Calculated properties

Task: estimate the transition-state theory on r2SCAN+rVV10 result for dichlorobis(cyclopentadienyl)hafnium adsorbed on a full inhibitor layer of acetic acid (bound by AcOH + OH* → C2H3O2* + H2O; 6.7 per nm²), less one molecule per cell, on non-crystalline HfO2 with 6.7 surface OH groups per square nanometer (surface cell area 1.19 nm², p = 10 Pa) (remark: not checked against measurements; a better pose may have been missed; one patch of a glass that a learned potential made; with estimated vibrations).
Answer: common logarithm of the fraction of sites occupied by the intact molecule at equilibrium at 250 °C, disregarding reactions -7.3

Q: What does r²SCAN give for a Ga atom (bonded to 4 O; 3.36 Å from the defect) at an O vacancy holding two H (charge 0; as two H on metals; the missing O was bonded to 3 In and 1 Ga; nearest metals Ga at 1.7 Å, In at 2.1 Å, In at 2.3 Å, In at 2.6 Å and Zn at 3.4 Å) in amorphous-phase InGaZnO4 (remark: such values missed their lab check; a learned potential made the glass)?
A: The ⁷¹Ga quadrupole coupling C_Q (eQV_zz/h) is 16.4 MHz and the ηQ is 0.69.

Task: estimate the r2SCAN+rVV10 result for the 180° domain wall on (010) in polar orthorhombic (Pca21) Hf0.5Zr0.5O2 (with the tetragonal pattern kept and the polar layers in register, cations ordered in planes that alternate along c, at +2% biaxial strain across the polar axis).
Answer: Hf mean bond length (domain interior) 2.164 Å, Zr mean bond length (domain interior) 2.180 Å, average length of the bonds formed by Hf at the domain boundary 2.172 Å, average length of the bonds formed by Zr at the domain boundary 2.136 Å, avg. Hf bond length, DW migration TS 2.226 Å and avg. Zr bond length, DW migration TS 2.235 Å

Q: What does optB88-vdW//rev-vdW-DF2 give for the reaction cyclo[C(CHCH2)CHCHCHCH]* + O* → cyclo[C(CHCH)CHCHCHCH]* + OH* on Ir(211) (remark: the same calculation in rev-vdW-DF2 missed its lab check)?
A: The activation energy Ea (reference: reactants adsorbed separately) is 1.67 eV.